Computed values

| Formula | Case | Theory | Remark | Gallium-71 quadrupolar coupling C_Q [MHz] |
|---|---|---|---|---|
| non-crystalline InGaZnO4 | Ga atom (bonded to 4 O and 1 H; to 4 O without the defect; 2.14 Å from the defect) at interstitial H (charge -1; as H on metal; nearest metals In at 1.9 Å, Zn at 2.1 Å, Ga at 2.1 Å, Zn at 2.3 Å and In at 3.1 Å) | HSE06 on r2SCAN geometries | such values missed their lab check; a learned potential made the glass; usually not the lowest form at this charge | 18.9 |